With PBEsol, we obtain for TiMoCo3Pt3 (P-4m2) (-2.25% biaxial strain in the (001) plane) a lattice parameter a of 3.653 Å, a unit-cell parameter c of 7.761 Å, a ρ of 14.53 g cm⁻³, a mean distance to the closest neighbouring atom of 2.586 Å, a d_min(Pt–first shell) of 2.583 Å and a longest Pt–X distance (X = first-shell neighbor) of 2.738 Å.

With HSE06, we obtain for Pb₂MgSnS₄ (Pmm2, #25) a theoretical E_gap of 0.00 eV.

Calculations on NdPd2Pb2 (I4/mmm) with r2SCAN (remark: not the ground state) yield a maximum local spin moment of 3.559 μ_B.

Calculations on NiInSn (F-43m) with PBEsol yield a volume of 19.3 Å3/atom.